{"formula": "Ru at the Σ5 [001] symmetric tilt grain boundary with (210) boundary plane in fcc Cu", "case": "substitutional at Cu site, 7.0 solute atoms/nm²", "xc": "DFT-LDA", "remark": "the functionals differ on the solute's moment", "m_Ru, magnetic moment of the Ru solute [μ_B]": 0.08}